First-principles data

TiV(PO4)2 (space group C2/m), temperature: 300
functional: HSE06
relative weight of the four-phonon channel in the scattering of phonons that carry heat, from HSE06-based Boltzmann transport at 300 K: 3.4 %
phonon mean-free-path at a normalised accumulated thermal conductivity of 0.5 at 300 K (Peierls–Boltzmann equation, HSE06): 41.0 nm

ScAsTe (space group P4/nmm), temperature: 300
functional: HSE06
relative weight of the four-phonon channel in the scattering of phonons that carry heat, from HSE06-based Boltzmann transport at 300 K: 19.6 %
phonon mean-free-path at a normalised accumulated thermal conductivity of 0.5 at 300 K (Peierls–Boltzmann equation, HSE06): 7.5 nm

MnSb4O12 (space group P2), temperature: 300
functional: HSE06
relative weight of the four-phonon channel in the scattering of phonons that carry heat, from HSE06-based Boltzmann transport at 300 K: 7.5 %
phonon mean-free-path at a normalised accumulated thermal conductivity of 0.5 at 300 K (Peierls–Boltzmann equation, HSE06): 60.1 nm

V2CuO6 (space group P-1), temperature: 300
functional: HSE06
relative weight of the four-phonon channel in the scattering of phonons that carry heat, from HSE06-based Boltzmann transport at 300 K: 22.6 %
phonon mean-free-path at a normalised accumulated thermal conductivity of 0.5 at 300 K (Peierls–Boltzmann equation, HSE06): 4.8 nm

In6IrO12 (space group R-3), temperature: 300
functional: HSE06
relative weight of the four-phonon channel in the scattering of phonons that carry heat, from HSE06-based Boltzmann transport at 300 K: 14.9 %
phonon mean-free-path at a normalised accumulated thermal conductivity of 0.5 at 300 K (Peierls–Boltzmann equation, HSE06): 43.9 nm

SrIn2As2 (space group P63/mmc), temperature: 300
functional: HSE06
relative weight of the four-phonon channel in the scattering of phonons that carry heat, from HSE06-based Boltzmann transport at 300 K: 7.3 %
phonon mean-free-path at a normalised accumulated thermal conductivity of 0.5 at 300 K (Peierls–Boltzmann equation, HSE06): 30.0 nm

Ge2Te3 (space group P-31m)
functional: HSE06+D3
relative weight of the four-phonon channel in the scattering of phonons that carry heat, from HSE06-based Boltzmann transport at 300 K: 5.9 %
phonon mean-free-path at a normalised accumulated thermal conductivity of 0.5 at 300 K (Peierls–Boltzmann equation, HSE06): 23.7 nm

V2HfO6 (space group Pmn2_1), temperature: 300
functional: HSE06
relative weight of the four-phonon channel in the scattering of phonons that carry heat, from HSE06-based Boltzmann transport at 300 K: 5.9 %
phonon mean-free-path at a normalised accumulated thermal conductivity of 0.5 at 300 K (Peierls–Boltzmann equation, HSE06): 16.9 nm

BaCu(AsO4)F (space group P212121), temperature: 300
functional: HSE06
relative weight of the four-phonon channel in the scattering of phonons that carry heat, from HSE06-based Boltzmann transport at 300 K: 16.5 %
phonon mean-free-path at a normalised accumulated thermal conductivity of 0.5 at 300 K (Peierls–Boltzmann equation, HSE06): 8.8 nm

GaY3Te2 (space group C2/m), temperature: 300
functional: HSE06
relative weight of the four-phonon channel in the scattering of phonons that carry heat, from HSE06-based Boltzmann transport at 300 K: 10.3 %
phonon mean-free-path at a normalised accumulated thermal conductivity of 0.5 at 300 K (Peierls–Boltzmann equation, HSE06): 25.5 nm

MoBiO4 (space group P-1), temperature: 300
functional: HSE06
relative weight of the four-phonon channel in the scattering of phonons that carry heat, from HSE06-based Boltzmann transport at 300 K: 17.7 %
phonon mean-free-path at a normalised accumulated thermal conductivity of 0.5 at 300 K (Peierls–Boltzmann equation, HSE06): 4.7 nm

CuGd3O6 (space group P-1), temperature: 300
functional: HSE06
relative weight of the four-phonon channel in the scattering of phonons that carry heat, from HSE06-based Boltzmann transport at 300 K: 14.1 %
phonon mean-free-path at a normalised accumulated thermal conductivity of 0.5 at 300 K (Peierls–Boltzmann equation, HSE06): 22.8 nm

Nb2NiMg2O8 (space group C2/c), temperature: 300
functional: HSE06
relative weight of the four-phonon channel in the scattering of phonons that carry heat, from HSE06-based Boltzmann transport at 300 K: 6.0 %
phonon mean-free-path at a normalised accumulated thermal conductivity of 0.5 at 300 K (Peierls–Boltzmann equation, HSE06): 30.6 nm

Y2CTe (space group R-3m), temperature: 300
functional: HSE06
relative weight of the four-phonon channel in the scattering of phonons that carry heat, from HSE06-based Boltzmann transport at 300 K: 7.2 %
phonon mean-free-path at a normalised accumulated thermal conductivity of 0.5 at 300 K (Peierls–Boltzmann equation, HSE06): 15.5 nm

Tl2Hg5Te8 (space group I-4m2), temperature: 300
functional: HSE06
relative weight of the four-phonon channel in the scattering of phonons that carry heat, from HSE06-based Boltzmann transport at 300 K: 31.6 %
phonon mean-free-path at a normalised accumulated thermal conductivity of 0.5 at 300 K (Peierls–Boltzmann equation, HSE06): 53.0 nm

NiBi2O6 (space group P4_2/mnm), temperature: 300
functional: HSE06
relative weight of the four-phonon channel in the scattering of phonons that carry heat, from HSE06-based Boltzmann transport at 300 K: 4.9 %
phonon mean-free-path at a normalised accumulated thermal conductivity of 0.5 at 300 K (Peierls–Boltzmann equation, HSE06): 54.4 nm